[PBEsol] (010) MnSi2W surface [Amm2], 7.5 Å thick layer (remark: doubtful): surface energy = 2.86 J/m²
[LDA] PbCl2-type thorium(IV) sulfide (remark: doubtful: it includes the strain energy of another functional's geometry): formation energy = -2.19 eV per atom [experimental value: formation enthalpy = -626.3 kJ/mol (298 K)]
[PBEsol] S3SeZn4 [P-43m]: density = 4.545 g/cm³, mean distance to the nearest neighbour = 2.339 Å, lattice constant a = 5.424 Å, mean distance from S to its 4 nearest neighbours = 2.329 Å, mean distance from Se to its 4 nearest neighbours = 2.410 Å
[LDA] LaO8V2Y [I-4m2]: mean electron effective mass = 1.06 electron masses
[HSE06] In2AlAs3 [P3m1]: calculated widest gap near the Fermi level = 1.009 eV, calculated gap between filled and empty levels = 1.009 eV
[PBEsol] WS2 (tungsten disulphide), sheet: electron affinity = 3.80 eV
[LDA] BRbS3 [P21/c]: mean electron effective mass = 1.56 electron masses
[MACE-MPA-0 (machine-learned potential)] (110) HfN2Ti surface [P4/mmm], 8.7 Å thick layer: surface energy = 1.27 J/m²
[PBEsol] (010) C3NbTaV surface [Imm2], 6.6 Å thick layer: work function = 3.75 eV
[PBE] N4Si2Zr [Pm]: formation energy = -0.97 eV per atom
[PET-MAD-S 1.6 (machine-learned potential)] Au2Ta5Zr [P-4m2]: volume = 18.1 Å³ per atom
[PBE] delafossite CuInO2 [R-3m], (10-10) surface, 5.8 Å film: work function = 5.52 eV
[PBE] (110) rock-salt lutetium monosulfide surface, 5.6 Å thick layer: work function = 2.60 eV
[r2SCAN] Zn4SSe3 [Cm]: lattice constant a = 13.70 Å, lattice constant b = 7.913 Å, lattice constant c = 6.853 Å, β of the conventional cell = 109.5 °
[HSE06] SSeSn, As-for-Se substitution (As_Se) in a sheet, As doping level: 14.3%: calculated gap between filled and empty levels = 0.000 eV
[LDA] CGe3Si3Sn [Pmm2], Bi-for-Sn substitution (Bi_Sn), substitution level 1/4: density of states within about 0.4 eV of the Fermi level = 0.162 states/eV per atom
[PW91] LiAlS2 [R3m], Sn substituting for Al, 1 in 7: net spin moment of the cell = 0.997 μB, largest spin moment on one atom = 0.172 μB
[PBE] (001) Ge2Si3 surface [C2/m], H-terminated 16.0 Å slab: ionization potential = 4.59 eV
[MACE-MPA-0 (machine-learned potential)] BaBrCuO2Sr [R3m]: volume = 25.0 Å³ per atom
[PBE] Fe [Fm-3m] (remark: doubtful): density of states within about 0.4 eV of the Fermi level = 1.754 states/eV per atom, shear modulus (Hill average) = 171.2 GPa, Young's modulus (Hill average) = 427.9 GPa, elastic constant C11 = 422.3 GPa, elastic constant C12 = 216.0 GPa, elastic constant C44 = 240.5 GPa [experimental value: Fe (Im-3m): shear modulus = 81.4 GPa (293 K), Young's modulus = 211.4 GPa (293 K, soft iron)]
[PBEsol] Cd2AsI [R3m], (11-20) surface, 4.5 Å film: surface energy = 0.18 J/m²
[PW91] Ga5InP3Sb3 [Pm]: volume = 26.1 Å³ per atom
[HSE06@PBE] S3Sb4Te3 [C2/m], sheet, 2-layer-thick film: ionization potential = 5.07 eV
[PBEsol] Fe3MnN [R-3m] (remark: doubtful): net magnetic moment = 1.88 μB per atom
[PBEsol] O5SbTa [Pm]: lattice constant a = 3.866 Å, lattice constant b = 3.835 Å, lattice constant c = 6.756 Å
[PBE+D3(BJ)] CdI2-type magnesium diiodide [P-3m1], sheet, 1-layer: ionization potential = 6.35 eV
[PBE+D3(BJ)] MoS3TeW [P3m1], P-for-S substitution (P_S) (site 3 of 3), substitution level 1/12: substitution energy = 1.49 eV
[SevenNet-0 (machine-learned potential)] RhRu3 [P-6m2], neutral Ru antisite on the Rh site (Ru_Rh), ruthenium-rich, 36 atoms/cell: formation energy = -0.20 eV
[PBEsol] (001) C3NbTa2 surface [I4/mmm], 20.2 Å thick layer (remark: doubtful: it includes the strain energy of another functional's geometry): surface energy = 1.73 J/m²
[LDA] BrFe2P [P4mm], sheet, 1-layer: net magnetic moment = 1.21 μB per atom
[PBE] GaZn [Fmm2]: volume = 18.1 Å³ per atom
[PBEsol] (11-20) CrNi3 surface [P-6m2], 4.9 Å thick layer (remark: doubtful): work function = 4.45 eV